Computed values

| crystal | symmetry | case | method | remark | log₁₀ solubility of P (P/host atomic ratio) at 100 °C | log₁₀ solubility of P (P/host atomic ratio) at 400 °C | log₁₀ solubility of P (P/host atomic ratio) at 800 °C |
|---|---|---|---|---|---|---|---|
| Pt | Fm3̄m, No. 225 | P–vacancy complex, equilibrium vacancies, 1 bar P2, compound formation excluded | RPBE on rescaled r2SCAN geometries | not checked against measurements; run without spin, though r2SCAN would give the crystal moments; beyond the dilute limit, so only a formal value | 5.8 | 1.7 | -0.1 |